{"formula": "diamond cubic Si", "case": "Fe interstitial neighboring In at a substitutional site (Fe_i–In_Si), charge 0, spin 3/2, about C2v symmetry, nucleus: Si with 4 Si at 2.35 to 2.36 Å, 4.57 Å from the atom with the most spin, mean of 2 alike", "xc": "PBEsol on HSE06 geometries", "net spin on the atom (in its Voronoi cell) [electrons]": 0.005}